| Compound | Symmetry | Theory | Sr 4d projected DOS at the Fermi level (states/eV per Sr atom) | Mn 3d projected DOS at the Fermi level (states/eV per Mn atom) | In 5s projected DOS at the Fermi level (states/eV per In atom) | In 5p projected DOS at the Fermi level (states/eV per In atom) | Te 5s projected DOS at the Fermi level (states/eV per Te atom) | Te 5p projected DOS at the Fermi level (states/eV per Te atom) |
|---|---|---|---|---|---|---|---|---|
| InMnSr2Te5 | No. 36 | r2SCAN+rVV10 | 0.030 | 0.16 | 0.003 | 0.016 | 0.004 | 0.26 |